First-principles data

With MACE-MPA-0 (machine-learned potential), we obtain for magnesium telluride (MgTe) (F-43m, No. 216) (under an applied pressure of 3 GPa) an enthalpy relative to the wurtzite phase of -0.670 meV atom⁻¹.